* bare RuAl(110), F atom (bonded to Al of the surface) of reacted XeF2 (split into Xe (on Ru), F (on Al) and F (on Al and Ru)), coverage 1.00 per nm²: PBEsol ΔSCF on r²SCAN+rVV10 geometries (remark: its lab check passed, but had no case like this; other products may be lower) F 1s binding energy (referenced to the Fermi level, calibrated to one measured line) 684.14 eV
* low-density amorphous InGaZnO₄ (4.75 g/cm³), O atom (neighbours Zn at 1.86 Å (which has 3 O), Ga at 1.93 Å (4 O), Ga at 1.98 Å (5 O); 3.73 Å from the defect) at an O vacancy (charge +2; the missing O was bonded to 2 In and 1 Zn; nearest metals In at 2.5 Å, Zn at 2.6 Å, In at 2.7 Å, Ga at 3.3 Å and Ga at 3.6 Å): r²SCAN ΔSCF (remark: not checked against measurements; a learned potential made the glass; the structure isn't a minimum in HSE06; includes a lasting rearrangement of the glass; without the cell's charged background, about 0.2 eV higher per unit of positive charge) O 1s chemical shift in binding energy, referenced to the average of all O sites in the defect-free film 0.70 eV
* transition state of the gas-phase protolysis Mo(N(CH3)2)4 + HCl → Mo(N(CH3)2)3Cl + HN(CH3)2, singlet path: ωB97X-D3(BJ) modulus of the imaginary frequency ω‡ 107 cm^-1, Hirshfeld group charge Q of the atoms originating from the first reactant -0.05 e
* amorphous oxide with a metal composition of In:Ga:Zn = 1:1:2, O atom (of a hydroxyl; neighbours Zn at 2.09 Å (which has 4 O), In at 2.32 Å (5 O); H at 0.975 Å; 0.98 Å from the defect) at an O vacancy holding two H (charge +2; as one H on metal and a hydroxyl; the missing O was bonded to 3 In and 1 Zn; nearest metals Zn at 1.9 Å, In at 2.0 Å, In at 2.3 Å, In at 2.9 Å and Zn at 3.7 Å): r²SCAN (remark: such values missed their lab check; a learned potential made the glass) C_Q (e²qQ/h) of ¹⁷O -5.52 MHz, asymmetry parameter η of the electric field gradient tensor 0.89
* O at the Σ5 (001) twist boundary in face-centred cubic Ir, one solute atom per 0.74 nm²: r²SCAN (remark: only its sign was checked against measurements) change in Griffith work of interfacial separation per solute atom (Rice-Wang, negative if embrittling), solute at the energetically preferred site on either fracture surface -2.51 eV, change in work of separation per area, solute in the most favourable surface site on either side of the fracture -0.54 J m-2
* gas-phase reaction InMe2(OiPr) + NH3 → InMe(NH2)(OiPr) + CH4: r²SCAN-D4//PBE0-D3(BJ) (remark: not checked against measurements; the barrier from the reactants' complex may be much higher) enthalpy of activation at 298 K (one step, relative to separated reactants) 67.6 kJ/mol
* C₂H₅* + O* → CH₃CH* + OH* step on the (111) surface of Pt: optB88-vdW//rev-vdW-DF2 (remark: the same calculation in rev-vdW-DF2 missed its lab check) activation energy E_a (reference: reactants adsorbed separately) 1.37 eV
* polar orthorhombic hafnium oxide (Pca2₁, orthorhombic), B(O), on the 4a site with 3 Hf + 1 O neighbours at a mean 2.21 Å: r²SCAN with HSE06 band edges highest thermodynamically stable charge state 5 e, q_min (lowest stable charge state) -3 e
* gas-phase reaction W(NEt2)6 → WH(NEt2)5 + EtN=CHMe: transition-state theory on ωB97M(2)//PBE0-D3(BJ) (remark: not checked against measurements) log10 of the high-pressure-limit unimolecular rate constant k∞ in s⁻¹ at 200 °C -13.0, log10 of the high-pressure-limit unimolecular rate constant k∞ in s⁻¹ at 300 °C -8.4, log10 of the high-pressure-limit unimolecular rate constant k∞ in s⁻¹ at 400 °C -5.1
* BN (F-43m), H on N's site, charge -2, H relaxed off the site, like an interstitial beside a vacancy, no free-carrier scattering, 1e20 defects/cm³: r²SCAN + T-matrix and Boltzmann transport (remark: this method missed its lab check on dopants that give free carriers; the defect's scattering is probably a little low) loss of lattice thermal conductivity (LTC) at room temperature 56 %, additional thermal resistivity at room temperature 1.6 m K/kW
* CO on O-precovered Mo(110) (11.4 O/nm²), 1.75 nm² cell: optB88-vdW//rev-vdW-DF2 (remark: the same calculation in rev-vdW-DF2 missed its lab check on clean surfaces; the layer rearranges into a higher form than its reference, and a lower one may exist; the layer has a lower arrangement that the search missed; the clean surface's cell may differ in width) coverage-induced change in adsorption energy from the clean surface (positive if weaker) 0.78 eV
* r-TiO₂ (rutile phase), (100) film at 0% biaxial strain, space group I212121: PBEsol (remark: not checked against measurements; its symmetry isn't settled; a negative frequency is imaginary) lowest non-acoustic phonon frequency at the gamma point (24-atom cell, LO-TO splitting omitted) -9 cm^-1, Gamma-point frequency of the top optical branch (24-atom cell, nonanalytic term omitted) 795 cm^-1
* Al(CH₃)Cl₂/Rh(211) adsorption system: optB88-vdW//rev-vdW-DF2 (remark: the same calculation in rev-vdW-DF2 missed its lab check; some starts fell apart, so it may be short-lived) energy of adsorption (negative = exothermic) -2.68 eV, ΔE_form (ref. Al(s), CH₄(g), HCl(g), H₂(g)) -4.46 eV
* single Fe atom on free-standing graphene with an O-doped divacancy (4 rim C atoms replaced by O): RPBE on r²SCAN+rVV10 geometries (remark: the same calculation in r2SCAN+rVV10 missed its lab check; a lower path may be missing) ΔE_TS for atom permeation, referenced to the gas-phase atom 0.20 eV, saddle-point energy for permeation through the sheet, relative to an adatom on the pristine sheet 0.18 eV
* α-quartz silica (P3₂21, trigonal), nearest-neighbor C(O)–P(Si) pair, charge +1, spin 1, about C1 symmetry, nucleus: O with 1 P at 1.53 Å and 1 Si at 1.68 Å, 2.65 Å from the atom with the most spin: DD-PBE0 on HSE06 geometries ¹⁷O isotropic hyperfine coupling constant -2.62 MHz, ¹⁷O anisotropic hfi parameter (A∥ − a)/2 -2.39 MHz, electric quadrupole interaction constant eQV_zz/h of O-17 -7.25 MHz, spin-up minus spin-down electron count in the atom's Voronoi cell 0.032 electrons
* Mo–Lu pair (neutral atoms, isolated), lowest electronic state found, classical scattering by the repulsive part of the potential, by centre-of-mass energy: scalar-relativistic MP2 (remark: not checked against measurements; less sure, as one determinant describes the pair poorly; far from CCSD(T), as second order isn't enough) σ_m at 100 eV 4.60 Å², σ_m at 300 eV 3.11 Å², σ_m at 1000 eV 1.85 Å², σ_m at 3000 eV 1.04 Å²
* PF₃⁻ loss from Cr(PF₃)₃⁻ to form Cr(PF₃)₂ in the gas phase: ωB97M-V//ωB97X-D3(BJ) (remark: not checked against measurements; a ground state's spin is unsure) 0 K dissociation energy 3.03 eV
* amorphous oxide with a metal composition of In:Ga:Zn = 4:1:1, O atom (neighbours Ga at 1.86 Å (which has 4 O), In at 2.05 Å (5 O), In at 2.10 Å (5 O)), defect-free, quenched sample 3, 1 eV broadening, energy scale calibrated to ZnO's measured peak: r²SCAN with half a core hole (remark: such values missed their lab check; a learned potential made the glass) O K-edge absorption onset at a cross section of 0.25 Mb 531.86 eV, O K-edge absorption centroid position in the 528–548 eV window 539.03 eV, O K-edge NEXAFS peak position (1st of 3) 534.8 eV, hν at the 2nd of 3 O K-edge absorption maxima 538.0 eV, O K-edge XAS peak energy E_peak (3rd of 3) 543.0 eV
* Rh–Rh pair (neutral atoms, isolated), lowest electronic state found: scalar-relativistic r²SCAN E_HOMO at R = 0.8 Å -4.22 eV, E_HOMO at R = 0.9 Å -4.36 eV, E_HOMO at R = 1 Å -4.31 eV, E_HOMO at R = 1.1 Å -4.37 eV, E_HOMO at R = 1.2 Å -4.14 eV, E_HOMO at R = 1.3 Å -3.46 eV
* perovskite SrTiO₃ supercell of 4 formula units with 1 Ti replaced by Mg and another 2 by Ta, lowest arrangement found, stress-free, space group P-1: r²SCAN+rVV10 (remark: not checked against measurements; its symmetry isn't settled) average length of the bonds to magnesium 2.039 Å, length of the shortest bond to any magnesium atom 2.030 Å, effective number of nearest neighbors around Mg 6, largest deviation of Mg from its ideal lattice site 0.00 Å, largest deviation of O from its ideal lattice site 0.29 Å
* Si(100)-(2×1), with one F on each dimer atom, etch step (*Ge)SiF3 + *Ge-F → *Ge + *Ge + SiF4(g) (SiF4 leaving, with a neighbour's F; once the site has reacted with 2 F2; Ge in place of two of the site's Si neighbours), 1.18 nm² cell: r²SCAN+rVV10 (remark: not checked against measurements) reaction energy to the adsorbed products, before desorption -0.51 eV
* amorphous-phase Na₂Si₂O₅, reaction Na-O + H2O → Na-OH + H-O of one molecule with one Na-O bond, at one 2.48 Å bond picked for a low transition state, with the attacked Na bonded to 4 O, and the leaving O to 1 Si and 3 Na at angles of 96°, 120° and 121° to the bond: r²SCAN+rVV10 (remark: barely checked against measurements; a learned potential made the glass; other bonds change too; probably about 0.2 eV too low, to judge by coupled cluster on molecules; the search is unsure in glasses with a metal; leaves out any barrier to the bond's final parting; includes a lasting rearrangement of the glass) ΔE‡ (relative to the separated gas molecule and glass) -0.72 eV
* Hf₀.₅Zr₀.₅O₂ (polar orthorhombic Pca2₁) doped with B on 12.5% of the cation sublattice and charge-balanced by vacancies on 3.12% of O sites, stress-free, one quasi-random Hf14Zr14B4O62 cell: PBEsol (remark: not checked against measurements) bulk modulus K (VRH) 165 GPa, shear modulus G (VRH) 75 GPa
* diamond-cubic germanium, Znᵢ: HSE06 (remark: an unsure finite-size correction; a lower state may be missing; spin-orbit coupling matters here, and is left out; this method missed its lab check) (0/+1) donor level above the valence band 0.47 eV, (0/+1) donor level below the conduction band 0.28 eV
* clean C54-TiSi₂(001), surface Ti atom (bonded to 8 Si, and to C of the adsorbate; level with the adsorbate-free surface's top heavy atom) beside reacted octafluorocyclobutane (split into F (on Ti), C4F5 (on Ti) and 2 × F (on Si and Ti)), coverage 0.64 per nm²: RPBE ΔSCF on r²SCAN+rVV10 geometries (remark: its lab check passed, but had no case like this; the thin slab distorts; the surface is metastable, as it has a lower form; its calibration, in a metal, may not carry over; other products may be lower) Ti 2p3/2 binding energy (referenced to the Fermi level, calibrated to one measured line) 453.90 eV
* [ZrF₅(H₂O)]⁻(aq), octahedral, singlet: B3LYP-D4/C-PCM with no outer waters highest normal-mode frequency (harmonic) 3827 cm^-1
* reaction Ru(acac)3(g) + 57/2 O3(g) → Ru(s) + 9 CO2(g) + 6 CO(g) + 57/2 O2(g) + 21/2 H2O(g), acac: acetylacetonate: ωB97M(2) with measured sublimation enthalpies (remark: the same calculation in ωB97M-V missed its lab check) ΔH(298 K) of reaction -110.26 eV
* gaseous AlH3(NHMe2)⁺, doublet, cation of: (dimethylamine)trihydridoaluminium: ωB97X-D3(BJ) net atomic charge of aluminum in the Hirshfeld scheme 0.56 e, q_min (Hirshfeld, one terminal H on central Al) -0.11 e, highest net Hirshfeld charge among H atoms bonded only to the central Al 0.00 e, Hirshfeld charge on the dimethylamine ligand 0.54 e, Hirshfeld spin population on the Al atom 0.33, lowest net Hirshfeld spin on a single-atom hydrogen ligand of the aluminum center 0.00
* alpha-Al2O3 (R-3c), Hf on Al's site, neutral, 1 unpaired electron, 1e20 defects/cm³: PBEsol (partly with r²SCAN force constants) + T-matrix and Boltzmann transport (remark: the same calculation in r2SCAN missed its lab check; leaves out scattering by the defect's spin or reorientation; the force constants are rough; sensitive to a small gap between the defect's levels) average phonon-defect scattering rate at 2 THz due to the mass difference only 4.6 ns⁻¹, average phonon-defect scattering rate at 3 THz due to the mass difference only 77 ns⁻¹, average phonon-defect scattering rate at 4 THz due to the mass difference only 510 ns⁻¹, average phonon-defect scattering rate at 6 THz due to the mass difference only 78 ns⁻¹, average phonon-defect scattering rate at 8 THz due to the mass difference only 67 ns⁻¹, average phonon-defect scattering rate at 12 THz due to the mass difference only 39 ns⁻¹
* splitting of chemisorbed CH₃C into adsorbed CH₂C and a hydrogen adatom on Al-terminated Al₃Ti(110): harmonic transition-state theory on rev-vdW-DF2 (remark: this method missed its lab check on barriers) log10(k_1/s⁻¹), forward step, T = 200 °C 6.7, log10(k_1/s⁻¹), forward step, T = 300 °C 7.7, log10(k_1/s⁻¹), forward step, T = 400 °C 8.5, log10(k_rev/s⁻¹) at 300 °C, per site at unit coverages 9.2
* SiN on Al-terminated gamma-TiAl(110): rev-vdW-DF2 net adsorbate charge (Bader partitioning of the electron density) -2.65 e, Δφ on adsorption at 1.37 nm² per adsorbate 0.09 eV, top harmonic vibrational frequency of the adsorbed species 523 cm^-1
* Y–Au pair (neutral atoms, isolated), lowest electronic state found, relative to the separate atoms: scalar-relativistic Hartree-Fock (remark: not checked against measurements) pair potential V(r) at r = 0.35 Å 10420.7 eV, pair potential V(r) at r = 0.4 Å 7180.6 eV, pair potential V(r) at r = 0.45 Å 5035.4 eV, pair potential V(r) at r = 0.5 Å 3572.1 eV, pair potential V(r) at r = 0.6 Å 1932.0 eV, pair potential V(r) at r = 0.7 Å 1126.9 eV